First-principles data

| Formula | Symmetry | System | Method | Remark | Result |
|---|---|---|---|---|---|
| HfPdNiGa | F-43m | - | LDA | - | mean atomic volume 14.4 Å³/atom |
| Mg3ZnO4 | Pmmm | at 12 GPa | rigid-ion Morse (force field) | - | mean atomic volume 8.9 Å³/atom |
| Mg<sub>6</sub>S<sub>5</sub>Te | No. 8 | - | r²SCAN | without LO-TO splitting | highest optical phonon frequency at Γ 382 cm-1 |
| TiIrCoIn | F-43m | on the lattice of ScIrCoIn | optB88-vdW+SOC | - | magnetization M 0.25 μB/atom |